| compound | system | theory | result |
|---|---|---|---|
| gaseous Sn(SH)⁺ | singlet, cation of: (sulfanyl)tin | ωB97X-D3(BJ) | zero-point energy 0.227 eV |
| gaseous GaMe(OH) | name: hydroxo(methyl)gallium | ωB97X-D3(BJ) | zero-point energy 1.322 eV; lowest harmonic wavenumber 22 cm-1; highest harmonic wavenumber 3912 cm-1 |